Simulation summary

With DFT (r2SCAN), we obtain for a Pt_Si center in 4H-CSi (4H polytype, hexagonal silicon site, q = -1, 3 unpaired spins) a distance between Pt and its 3 nearest C neighbours of 2.08 Å, a Pt–C bond-stretching force constant (3 nearest C neighbours) of 8.5 eV/Å², a 4th shortest Pt–C interatomic distance of 2.10 Å and a bond-stretching force constant k between Pt and its 4th closest C atom of 8.2 eV/Å².